an isolated pair of neutral Ar and W atoms, lowest electronic state found by scalar-relativistic r2SCAN -> relative energy E_rel of the second-lowest vs. the lowest electronic configuration found at 1.8 Å 0.75 eV, relative energy E_rel of the second-lowest vs. the lowest electronic configuration found at 2 Å 0.16 eV, relative energy E_rel of the second-lowest vs. the lowest electronic configuration found at 2.2 Å 0.29 eV, relative energy E_rel of the second-lowest vs. the lowest electronic configuration found at 2.4 Å 0.59 eV, relative energy E_rel of the second-lowest vs. the lowest electronic configuration found at 2.6 Å 0.73 eV, relative energy E_rel of the second-lowest vs. the lowest electronic configuration found at 2.8 Å 0.77 eV
isolated neutral Zn–Re atom pair, energetically lowest electronic state obtained by scalar-relativistic r2SCAN -> relative energy E_rel of the second-lowest vs. the lowest electronic configuration found at 2.2 Å 0.26 eV, relative energy E_rel of the second-lowest vs. the lowest electronic configuration found at 2.4 Å 0.05 eV, relative energy E_rel of the second-lowest vs. the lowest electronic configuration found at 2.6 Å 0.18 eV
isolated neutral Hf–Ta atom pair, energetically lowest electronic state obtained by scalar-relativistic r2SCAN -> relative energy E_rel of the second-lowest vs. the lowest electronic configuration found at 0.4 Å 0.16 eV, relative energy E_rel of the second-lowest vs. the lowest electronic configuration found at 0.45 Å 0.67 eV, relative energy E_rel of the second-lowest vs. the lowest electronic configuration found at 0.5 Å 0.38 eV, relative energy E_rel of the second-lowest vs. the lowest electronic configuration found at 0.8 Å 0.60 eV, relative energy E_rel of the second-lowest vs. the lowest electronic configuration found at 1.2 Å 0.66 eV, relative energy E_rel of the second-lowest vs. the lowest electronic configuration found at 1.3 Å 0.23 eV
isolated neutral Ca–V atom pair, energetically lowest electronic state obtained by scalar-relativistic r2SCAN -> relative energy E_rel of the second-lowest vs. the lowest electronic configuration found at 2 Å 0.53 eV, relative energy E_rel of the second-lowest vs. the lowest electronic configuration found at 2.2 Å 0.42 eV, relative energy E_rel of the second-lowest vs. the lowest electronic configuration found at 2.4 Å 0.37 eV
isolated neutral Mg–Sc atom pair, energetically lowest electronic state obtained by scalar-relativistic r2SCAN -> relative energy E_rel of the second-lowest vs. the lowest electronic configuration found at 0.5 Å 0.09 eV, relative energy E_rel of the second-lowest vs. the lowest electronic configuration found at 0.7 Å 0.87 eV, relative energy E_rel of the second-lowest vs. the lowest electronic configuration found at 0.8 Å 0.61 eV, relative energy E_rel of the second-lowest vs. the lowest electronic configuration found at 0.9 Å 0.04 eV, relative energy E_rel of the second-lowest vs. the lowest electronic configuration found at 1 Å 0.51 eV, relative energy E_rel of the second-lowest vs. the lowest electronic configuration found at 1.1 Å 0.35 eV
isolated neutral Xe–Pb atom pair, energetically lowest electronic state obtained by scalar-relativistic r2SCAN -> relative energy E_rel of the second-lowest vs. the lowest electronic configuration found at 1.1 Å 0.97 eV, relative energy E_rel of the second-lowest vs. the lowest electronic configuration found at 3.25 Å 0.64 eV
isolated neutral Sc–Cu atom pair, energetically lowest electronic state obtained by scalar-relativistic r2SCAN -> relative energy E_rel of the second-lowest vs. the lowest electronic configuration found at 1 Å 0.28 eV, relative energy E_rel of the second-lowest vs. the lowest electronic configuration found at 1.1 Å 0.23 eV, relative energy E_rel of the second-lowest vs. the lowest electronic configuration found at 1.2 Å 0.23 eV, relative energy E_rel of the second-lowest vs. the lowest electronic configuration found at 1.3 Å 0.23 eV, relative energy E_rel of the second-lowest vs. the lowest electronic configuration found at 1.4 Å 0.21 eV, relative energy E_rel of the second-lowest vs. the lowest electronic configuration found at 1.5 Å 0.14 eV
isolated neutral Ga–Zr atom pair, energetically lowest electronic state obtained by scalar-relativistic r2SCAN -> relative energy E_rel of the second-lowest vs. the lowest electronic configuration found at 0.8 Å 0.67 eV, relative energy E_rel of the second-lowest vs. the lowest electronic configuration found at 0.9 Å 0.48 eV, relative energy E_rel of the second-lowest vs. the lowest electronic configuration found at 1 Å 0.07 eV, relative energy E_rel of the second-lowest vs. the lowest electronic configuration found at 1.1 Å 0.36 eV, relative energy E_rel of the second-lowest vs. the lowest electronic configuration found at 1.2 Å 0.70 eV, relative energy E_rel of the second-lowest vs. the lowest electronic configuration found at 1.3 Å 0.78 eV
isolated neutral He–Sr atom pair, energetically lowest electronic state obtained by scalar-relativistic r2SCAN -> relative energy E_rel of the second-lowest vs. the lowest electronic configuration found at 0.3 Å 0.15 eV, relative energy E_rel of the second-lowest vs. the lowest electronic configuration found at 0.35 Å 0.38 eV, relative energy E_rel of the second-lowest vs. the lowest electronic configuration found at 0.4 Å 0.45 eV, relative energy E_rel of the second-lowest vs. the lowest electronic configuration found at 0.45 Å 0.21 eV, relative energy E_rel of the second-lowest vs. the lowest electronic configuration found at 0.5 Å 0.03 eV, relative energy E_rel of the second-lowest vs. the lowest electronic configuration found at 0.6 Å 0.27 eV
isolated neutral Cu–Se atom pair, energetically lowest electronic state obtained by scalar-relativistic r2SCAN -> relative energy E_rel of the second-lowest vs. the lowest electronic configuration found at 1.3 Å 0.84 eV
isolated neutral He–In atom pair, energetically lowest electronic state obtained by scalar-relativistic r2SCAN -> relative energy E_rel of the second-lowest vs. the lowest electronic configuration found at 0.5 Å 0.19 eV, relative energy E_rel of the second-lowest vs. the lowest electronic configuration found at 0.6 Å 0.13 eV, relative energy E_rel of the second-lowest vs. the lowest electronic configuration found at 0.7 Å 0.13 eV, relative energy E_rel of the second-lowest vs. the lowest electronic configuration found at 0.8 Å 0.53 eV, relative energy E_rel of the second-lowest vs. the lowest electronic configuration found at 0.9 Å 0.96 eV, relative energy E_rel of the second-lowest vs. the lowest electronic configuration found at 2.2 Å 0.94 eV
an isolated pair of neutral N and Cu atoms, lowest electronic state found by scalar-relativistic r2SCAN -> relative energy E_rel of the second-lowest vs. the lowest electronic configuration found at 1 Å 0.16 eV, relative energy E_rel of the second-lowest vs. the lowest electronic configuration found at 1.1 Å 0.45 eV, relative energy E_rel of the second-lowest vs. the lowest electronic configuration found at 1.2 Å 0.74 eV
isolated neutral Tc–Cs atom pair, energetically lowest electronic state obtained by scalar-relativistic r2SCAN -> relative energy E_rel of the second-lowest vs. the lowest electronic configuration found at 2.6 Å 0.04 eV
isolated neutral Rh–Pd atom pair, energetically lowest electronic state obtained by scalar-relativistic r2SCAN -> relative energy E_rel of the second-lowest vs. the lowest electronic configuration found at 0.35 Å 0.62 eV, relative energy E_rel of the second-lowest vs. the lowest electronic configuration found at 0.45 Å 0.03 eV, relative energy E_rel of the second-lowest vs. the lowest electronic configuration found at 0.5 Å 0.17 eV, relative energy E_rel of the second-lowest vs. the lowest electronic configuration found at 0.6 Å 0.47 eV, relative energy E_rel of the second-lowest vs. the lowest electronic configuration found at 0.7 Å 0.32 eV, relative energy E_rel of the second-lowest vs. the lowest electronic configuration found at 0.8 Å 0.72 eV
isolated neutral Fe–Ta atom pair, energetically lowest electronic state obtained by scalar-relativistic r2SCAN -> relative energy E_rel of the second-lowest vs. the lowest electronic configuration found at 0.9 Å 0.62 eV, relative energy E_rel of the second-lowest vs. the lowest electronic configuration found at 1 Å 0.50 eV, relative energy E_rel of the second-lowest vs. the lowest electronic configuration found at 1.1 Å 0.33 eV, relative energy E_rel of the second-lowest vs. the lowest electronic configuration found at 1.2 Å 0.11 eV, relative energy E_rel of the second-lowest vs. the lowest electronic configuration found at 1.3 Å 0.13 eV, relative energy E_rel of the second-lowest vs. the lowest electronic configuration found at 1.4 Å 0.36 eV
isolated neutral Ni–Hg atom pair, energetically lowest electronic state obtained by scalar-relativistic r2SCAN -> relative energy E_rel of the second-lowest vs. the lowest electronic configuration found at 1.1 Å 0.36 eV, relative energy E_rel of the second-lowest vs. the lowest electronic configuration found at 1.2 Å 0.31 eV, relative energy E_rel of the second-lowest vs. the lowest electronic configuration found at 1.3 Å 0.90 eV, relative energy E_rel of the second-lowest vs. the lowest electronic configuration found at 1.5 Å 0.76 eV, relative energy E_rel of the second-lowest vs. the lowest electronic configuration found at 1.6 Å 0.53 eV, relative energy E_rel of the second-lowest vs. the lowest electronic configuration found at 1.8 Å 0.14 eV